Simulation summary

* Ag7SeF5 in Cmcm, orthorhombic: r2SCAN meta-GGA formation enthalpy -0.9 eV atom⁻¹
* D022-MgAl3 in I4/mmm: r2SCAN meta-GGA formation enthalpy 0.0 eV atom⁻¹
* ScHfCu in P4/nmm, tetragonal: r2SCAN meta-GGA formation enthalpy -0.1 eV atom⁻¹
* BaCa in P4/nmm: r2SCAN meta-GGA formation enthalpy 0.0 eV atom⁻¹
* Sc2Rh2In in Immm, orthorhombic: r2SCAN meta-GGA formation enthalpy -0.8 eV atom⁻¹
* TmCoGe2 in Cmcm, orthorhombic: r2SCAN meta-GGA formation enthalpy -0.6 eV atom⁻¹
* Mn3NpO6F2 in C2/m, monoclinic: r²SCAN+U formation enthalpy -2.6 eV atom⁻¹
* CaYCuS3 in Pnma, orthorhombic: r2SCAN meta-GGA formation enthalpy -1.9 eV atom⁻¹
* SrPdAgSb2 in P4/nmm, tetragonal: r2SCAN meta-GGA formation enthalpy -0.7 eV atom⁻¹
* K3Pr2DyS6 in C2/m, monoclinic: r²SCAN+rVV10 formation enthalpy -2.2 eV atom⁻¹
* Na3ScTi2Se6 in C2/m, monoclinic: r2SCAN meta-GGA formation enthalpy -1.5 eV atom⁻¹
* Na3Mn2Se4 in C2/c, monoclinic: r²SCAN+rVV10 formation enthalpy -1.1 eV atom⁻¹